Simulation summary

Calculations on Sn$_{5}$Se$_{6}$ [C2/m] with LAK (remark: doubtful: it includes the strain energy of another functional's geometry) yield a ΔH$_{f}$ of -0.28 eV per atom.